| Crystal | Space group | System | Theory | Remark | Result |
|---|---|---|---|---|---|
| a-InGaO (In:Ga = 3:1) | - | O atom (bonded to 4 In; 2.86 Å from the defect) at an O vacancy (charge 0; the missing O was bonded to 3 In and 1 Ga; nearest metals In at 1.5 Å, In at 2.4 Å, Ga at 2.5 Å, In at 2.6 Å and In at 2.8 Å) | HSE06 on r2SCAN geometries | such values missed their lab check; a learned potential made the glass; it may ionize in a larger cell; includes a lasting rearrangement of the glass | quadrupole coupling C_Q of ¹⁷O 3.16 MHz |
| clean (111) surface of platinum | - | surface Pt atom (bonded to H and 9 Pt; 0.1 Å above the adsorbate-free surface's top heavy atom; one of 3 alike) beside the adsorbed product of the step OMe* → H2C=O* + H* (earlier: OMe is adsorbed alone), surface concentration Γ = 0.94 nm⁻² | RPBE ΔSCF on r2SCAN+rVV10 geometries | the program warned about the relaxation's electronic state; the product may have lower forms | core-level Pt 4f7/2 binding energy (from the Fermi level, calibrated to one measured line) 70.88 eV; core-level Pt 4f7/2 binding-energy shift (relative to the substrate's own line) -0.18 eV |
| the reactant complex of the gas-phase abstraction Co(acac)2 + NH2 → Co(CH3C(O)CHC(CH2)O)(acac) + NH3 | - | quintet; acac: acetylacetonate | PBE0-D3(BJ)//ωB97X-D3(BJ) | not checked against measurements | enthalpy at 298 K relative to the separated reactants -62.7 kJ/mol |
| solid Pb(C₄H₁₀NS)₂ (SMILES of C₄H₁₀NS: CN(C)CC[S-]) | - | molecular crystal, space group P212121, 4 formula units per primitive cell, an ordered model of a disordered crystal | rev-vdW-DF2 | - | density 2.168 g/cm³; shortest lattice constant 10.412 Å; middle lattice constant 10.672 Å; longest lattice constant 11.460 Å; lowest optical phonon wavenumber at Γ 21 cm-1 |
| SiMe3Cl adsorbed on hydroxylated tetragonal SrTiO3(001), SrO-ended, with 3.3 OH that bridge two Sr and 3.3 lattice OH per nm² | - | coverage 0.83 per nm², reacted: split into SiC3H9 (on O) and Cl (on Sr), 1 Si-Cl bond opened | HSE06-D3//r2SCAN+rVV10 | not checked against measurements; the real surface's reconstruction is left out; the surface is metastable, as it has a lower form; other products may be lower | reactive adsorption energy from the gas (negative if exothermic) -2.62 eV |
| palladium silicide (Pd₂Si) | P6̄2m, No. 189 | Al diffusion via vacancies, replacing palladium, with a palladium-site vacancy as its partner | RPBE on r2SCAN geometries | the same calculation in r2SCAN missed its lab check | activation energy of diffusion at a fixed vacancy concentration 0.85 eV |
| pristine Cu₂O (111) facet | - | surface Cu atom (bonded to 2 O; 0.7 Å below the adsorbate-free surface's top heavy atom) beside reacted SiHMe3 (split into C3H9Si (on O) and OH (with O from the slab, with no bond to the surface)), surface concentration Γ = 0.81 nm⁻² | r2SCAN ΔSCF on r2SCAN+rVV10 geometries | its lab check passed, but had no case like this; another termination may be more stable; the surface is metastable, as it has a lower form; includes a rearrangement of the slab; its calibration, in a metal, may not carry over; other products may be lower; less sure for a transition metal in a compound | core-level Cu 2p3/2 binding energy (from the vacuum level of the adsorbate-free surface, calibrated to one measured line) 937.73 eV |
| a-InGaO (In:Ga = 1:2) | - | O atom (neighbours Ga at 1.78 Å (which has 4 O), Ga at 1.84 Å (4 O), In at 2.25 Å (6 O); 3.31 Å from the defect) at an O vacancy holding one H (charge -1; as H on metal; the missing O was bonded to 3 Ga; nearest metals Ga at 2.0 Å, Ga at 2.0 Å, Ga at 2.6 Å, In at 3.2 Å and Ga at 3.3 Å) | LAK ΔSCF on r2SCAN geometries | not checked against measurements; a learned potential made the glass; metals trap two of the electrons, and in HSE06 such forms are almost never as stable as charge +1; without the cell's charged background, about 0.2 eV higher per unit of positive charge | core-level O 1s binding-energy shift (relative to its element's mean in the defect-free film) 0.26 eV |
| SiMe3Cl adsorbed on hydroxylated monoclinic ZrO2(-111), with 2.3 terminal OH, 2.3 bridging OH and 2.3 H2O per nm² | - | coverage 0.75 per nm², reacted: split into SiC3H9 (on O) and Cl (on Zr), 1 Si-Cl bond opened | r2SCAN+rVV10 | not checked against measurements; other products may be lower | reactive adsorption energy from the gas (negative if exothermic) -1.56 eV |
| amorphous Ga2O3 | - | Ga atom (neighbours O at 1.88, 1.89 and 1.90 Å; nearest metal Ga at 3.03 Å; 2.27 Å from the defect) with the most spin in its sphere at an O vacancy holding one H (charge 0; as H on metal; the missing O was bonded to 3 Ga; nearest metals Ga at 1.9 Å, Ga at 2.1 Å, Ga at 2.3 Å, Ga at 3.1 Å and Ga at 3.1 Å) | HSE06 on r2SCAN geometries | not checked against measurements; a learned potential made the glass; this method's Ga and In couplings were 30 to 70% too small in two measured radicals; the isotropic part lacks core polarization; this form is never the stable one in HSE06 | isotropic ⁶⁹Ga hyperfine coupling 3823 MHz; principal ⁶⁹Ga hyperfine value (smallest in size) 3759 MHz; principal ⁶⁹Ga hyperfine value (middle in size) 3762 MHz; principal ⁶⁹Ga hyperfine value (largest in size) 3950 MHz |
| shorted FeCAP made of (001)-oriented Pca21 Hf₀.₅Zr₀.₅O₂ and (111)-oriented, titanium-terminated TiN electrodes | - | 8 cation planes thick, ordered alloy, rock-salt TiN strained to fit the film, single domain, polarization counted from cubic fluorite, with Ga in place of all the outermost cations and 1/2 O removed for each outermost cation at its top interface, polarized away from the top interface, at the interface that the polarization points away from | r2SCAN+rVV10 | not checked against measurements; an interface reacted; the film became distorted at an interface; the film reconstructed here | areal density of contacts from the film's O to the electrode's Ti 18.9 per nm²; shortest length of contacts from the film's O to the electrode's Ti 1.95 Å; mean length of contacts from the film's O to the electrode's Ti 2.05 Å; areal density of contacts from the film's Ga to the electrode's Ti 22.7 per nm²; shortest length of contacts from the film's Ga to the electrode's Ti 2.78 Å; mean length of contacts from the film's Ga to the electrode's Ti 2.96 Å |
| the reaction SiCl4* → SiCl3* + Cl* on Ni/Si-terminated NiSi(111) precovered with 1.9 Me-amd per nm² | - | 1.54 nm² cell, Me-amd: N,N'-dimethylacetamidinate | harmonic transition-state theory on rev-vdW-DF2 | this method missed its lab check on clean surfaces' barriers; the search may have missed a lower arrangement of the layer; the saddle is mainly another motion than the bond's breaking; may be too fast, as any rise to the separated fragments isn't counted | log10 of the forward rate constant in s⁻¹ (200 °C) 6.1; log10 of the forward rate constant in s⁻¹ (300 °C) 7.2; log10 of the forward rate constant in s⁻¹ (400 °C) 8.0; log10 of the reaction probability per collision from the gas (300 °C, if the layer doesn't block it) -4.3 |